- alpha-SnO (P4/nmm), vacancy of O next to interstitial H, charge +1, atom: Sn with 3 O at 2.16 to 2.20 Å, 2.3 Å from the defect: r2SCAN ΔSCF (remark: such values missed their lab check, which had only other elements; the H fills the vacancy) EB(Sn 3d) − EB(Sn 3d, perfect crystal) 0.17 eV, Sn 3d initial-state CLS vs. defect-free bulk 0.34 eV, core-hole screening component of the tin 3d XPS chemical shift vs. the defect-free crystal -0.17 eV